Computed values

| Formula | Case | Method | ⁶⁹Ga quadrupole coupling constant [MHz] | Local spin population from Voronoi analysis [electrons] |
|---|---|---|---|---|
| wurtzite GaN | Na_Ga center, charge -1, spin 1/2, about Cs symmetry, nucleus: Ga with 4 N at 1.94 to 1.96 Å, 3.44 Å from the atom with the most spin, mean of 2 alike | PBEsol on HSE06 geometries | 3.40 | -0.001 |